* Ba₃HfFe₂O₉ (space group No. 164), neutral O vacancy (VO) (next to 2 Fe), 30-atom simulation cell: DFT-r2SCAN mean outward shift of the defect site's first shell of neighbours 0.205 Å, largest shift of a host atom 0.205 Å
* moganite (silica), Li at the Si position (LiSi) (site 2 of 2), 1 out of 18: DFT-PBEsol substitution energy 10.78 eV